First-principles data

With optB88-vdW//rev-vdW-DF2, we obtain for the MoCl5 adsorbate on Mo(321) (remark: the same calculation in rev-vdW-DF2 missed its lab check on binding energies; some starts fell apart, so it may be short-lived) a Gibbs adsorption energy within the harmonic approximation at 200 °C and 10 Pa of -5.45 eV, a Gibbs adsorption energy within the harmonic approximation at 300 °C and 10 Pa of -5.17 eV and a Gibbs adsorption energy within the harmonic approximation at 400 °C and 10 Pa of -4.88 eV.